When B7N6P (R3m) is calculated with PET-OMat-S (machine-learned potential), the elastic tensor component C$_{44}$ is 267.9 GPa, the Poisson's ratio (Voigt–Reuss–Hill average) is 0.184, the Vickers hardness (empirical model) is 37.43 GPa, the polycrystalline longitudinal elastic wave velocity v$_l$ is 13.66 km/s, the transverse acoustic velocity v$_T$ in polycrystalline form is 8.502 km/s and the elastic Debye temperature θ$_D$ is 1488 K.
We ran r²SCAN+SOC on PtRh$_2$Ga (Cmmm) and found that its DOS within ~0.2 eV of E$_F$ is 0.737 states/eV per atom and its Fermi velocity averaged over the Fermi surface is 4.644 10⁵ m/s.
When Ba3Hf2S7 (I4/mmm) is calculated with HSE06, the calculated lowest direct band-gap energy E$_{dir}$ is 1.852 eV.
When In$_2$AlGaSe$_6$ (P1) (external pressure of 6 GPa) is calculated with r²SCAN+D3(BJ)-ATM, the calculated lowest direct band-gap energy E$_{dir}$ is 1.561 eV.
When MgCd$_2$SeTe$_2$ (P3m1) is calculated with HSE06, the calculated band gap is 1.7 eV.
When VMoSi$_2$ (Pmm2) is calculated with r2SCAN, the E$_{form}$ is -0.2 eV/atom.
We ran PET-OMat-S (machine-learned potential) on Al$_7$P$_4$As$_2$Sb (R3m) and found that its bulk modulus B is 71 GPa.
When Li$_2$MgBr$_3$Cl (Amm2) is calculated with r2SCAN, the mean clamped-ion dielectric constant is 3.037 and the long-wavelength refractive index n$_∞$ averaged over polarisation directions is 1.743.